Calculated properties

r2SCAN+U and PBEsol+U run on hexagonal barium chromium tungsten oxide (Ba₃Cr₂WO₉) [P6₃/mmc] finished: static dielectric constant = 18.9
r2SCAN+U run on hexagonal zinc molybdenum oxide (Zn₂Mo₃O₈) [P6₃mc], 300 K finished: lattice thermal conductivity (a) = 11 W/(m K), lattice thermal conductivity (b) = 11 W/(m K), lattice thermal conductivity (c) = 7.2 W/(m K)
r2SCAN run on orthorhombic zinc tantalum oxide (ZnTa₂O₆) [Imm2] (remark: signs depend on the cell's orientation) finished: piezoelectric strain coefficient (d15) = 64.1 pC/N, piezoelectric strain coefficient (d24) = 3.4 pC/N, piezoelectric strain coefficient (d31) = -0.8 pC/N, piezoelectric strain coefficient (d32) = -1.0 pC/N, piezoelectric strain coefficient (d33) = 0.6 pC/N
r2SCAN run on Rb2BaMo2O8 [R-3m] finished: nearest neighbours (Mo–O) = 1.76 Å, nearest neighbours (Ba–O) = 2.76 Å, nearest neighbours (Rb–O) = 2.79 Å
r2SCAN run on orthorhombic CaYCuSeS₂ [Cmcm] finished: highest mode slope = 3.0 cm-1/GPa, highest mode Gruneisen parameter = 0.55, least Gruneisen parameter of modes from 50 cm-1 = -1.3, bulk modulus = 53 GPa
r2SCAN+rVV10 run on monoclinic ordered SnTe₀.₂₅S₀.₇₅ [Pm] finished: isochoric specific heat at 298 K = 0.273 J/(g K)
r2SCAN+U+rVV10 run on FeNF2 [C2/m] finished: energy above hull = 99 meV/atom, density = 2.79 g/cm³
r2SCAN run on rhombohedral zinc manganese selenide (Zn₄MnSe₅) [R3m], 300 K finished: lattice thermal conductivity within one 100 nm grain (a) = 6.5 W/(m K), lattice thermal conductivity within one 100 nm grain (b) = 6.5 W/(m K), lattice thermal conductivity within one 100 nm grain (c) = 4.1 W/(m K)
r2SCAN+U run on tetragonal nickel cobalt gallium oxide (NiCoGaO₄) [P4₁22] finished: rms displacement along one axis at 298 K (Ni) = 0.060 Å, rms displacement along one axis at 298 K (Co) = 0.050 Å, rms displacement along one axis at 298 K (Ga) = 0.058 Å, rms displacement along one axis at 298 K (O) = 0.065 Å
HSE06 with spin–orbit coupling run on tetragonal palladium zinc selenide (Pd₅ZnSe) [P4/mmm] finished: undoped conductivity over relaxation time (a, 300 K) = 150 ×10¹⁸ per Ω m s, undoped conductivity over relaxation time (a, 600 K) = 150 ×10¹⁸ per Ω m s, undoped conductivity over relaxation time (a, 900 K) = 160 ×10¹⁸ per Ω m s, undoped conductivity over relaxation time (c, 300 K) = 280 ×10¹⁸ per Ω m s, undoped conductivity over relaxation time (c, 600 K) = 280 ×10¹⁸ per Ω m s, undoped conductivity over relaxation time (c, 900 K) = 280 ×10¹⁸ per Ω m s
r2SCAN+U+rVV10 run on MnMo2O8 [P-1] finished: isochoric specific heat at 298 K = 0.516 J/(g K)
r2SCAN run on monoclinic Sr₂PtSbO₆ [C2/m] (remark: without LO-TO splitting) finished: highest zone-center phonon = 762 cm⁻¹